Calculated properties

bare Ni(111), ordered monolayer of the carboxylic acid C5H10O2 (R-COOH → RCOO* + ½ H2, R = butyl), 3.85 molecules per nm², 1 per cell by r2SCAN+rVV10 on rev-vdW-DF2 geometries (remark: not checked against measurements; uncertain by about 0.2 μB) => change in the ferromagnetic slab's spin magnetic moment on monolayer formation 0.2 μB per molecule